Within r²SCAN+rVV10, fluorinated monoclinic HfO2(001), with 7.6 bridging F per nm², after adsorbing 0.9 HF per nm² (1.05 nm² cell) (remark: from a provisional projection; the starting surface has a lower form) is found to have a mean H-O ICOHP for added H bonded to 1 O of -9.12 eV and a ⟨ICOBI⟩(H–O), added H, CN_O = 1 of 0.76.
Within HSE06, the Cu_i defect in alpha-TeO2 (space group P4_12_12) (remark: a lower state may be missing; less sure for a partly filled d or f shell; the host's gap may be too narrow; this method missed its lab check) is found to have a (2+/1+) double donor level above the valence band of 1.57 eV, a (2+/1+) double donor level below the conduction band of 2.63 eV, a (1+/1-) transition level above the valence band of 2.87 eV and a (1+/1-) transition level below the conduction band of 1.34 eV.